Calculated properties

MgYSc4 (space group P4/mmm) / r²SCAN / cell length a 3.413 Å / lattice parameter c 13.31 Å / crystallographic density Dx 3.139 g/cm³ / mean NN distance 3.231 Å / shortest nearest-neighbor distance 3.164 Å
K₄AuCuAs₂ (space group C2/m) / r²SCAN / cell length a 7.655 Å / b lattice parameter 9.967 Å / lattice parameter c 5.961 Å
BaSrAg₂P₂ (space group P3̄m1) / r²SCAN / cell length a 4.455 Å / lattice parameter c 8.619 Å
Cu2CdGeSe2Te2 (space group Fmm2) / r²SCAN / cell length a 8.447 Å / b lattice parameter 8.490 Å / lattice parameter c 11.52 Å
Ru₃CuAl₂ (space group P3̄m1) / r²SCAN / cell length a 4.202 Å / lattice parameter c 5.123 Å / crystallographic density Dx 8.920 g/cm³ / mean NN distance 2.551 Å / shortest nearest-neighbor distance 2.546 Å
wurtzite ZnTe, Ge atom occupying a Zn lattice site (Ge_Zn), substituted fraction x = 1/18 / r²SCAN / cell length a 4.334 Å / lattice parameter c 7.150 Å / ⟨dNN⟩ (dopant site, 4-fold coordination) 2.862 Å / change in average atomic volume 1.706 %
InGa₃Al₂N₆ (space group P3m1) / r²SCAN / cell length a 3.214 Å / lattice parameter c 15.75 Å
GeSi8C (space group R3m), Ga substituting for Si (site 1 of 8), 1 in 32 / r²SCAN / cell length a 3.722 Å / lattice parameter c 46.17 Å / ⟨dNN⟩ (dopant site, 4-fold coordination) 2.356 Å / change in average atomic volume 0.191 %